First-principles data

diamond cubic Si [Fd-3m], interstitial Tc, charge 0, spin 1/2, about D2d symmetry by r²SCAN on HSE06 geometries (remark: sensitive to the k-mesh) → total spin-up minus spin-down population of the Si atoms 0.57 electrons, total spin-up minus spin-down population of the Tc atoms 0.43 electrons